At the r²SCAN level, CoPd2Ag (R3m) shows a magnetization of 0.50 T and a spin polarization at EF of -66 %. According to r²SCAN, Ni3Ir2Zn2 (C2/m) has a magnetization of 0.31 T and a spin polarization at EF of -17 %.